Computed values

With HSE, we obtain for the vacancy-Mg pair (V_Al–Mg_Al) in rhombohedral perovskite lanthanum aluminium oxide (most favourable atomic arrangement for each defect charge) (remark: rough, as the host's stress is far from linear; the pair may not be bound; not checked against measurements) a pressure coefficient of ε(-2/-4) − EV of 15 meV/GPa and a d[EC − ε(-2/-4)]/dP of -24 meV/GPa.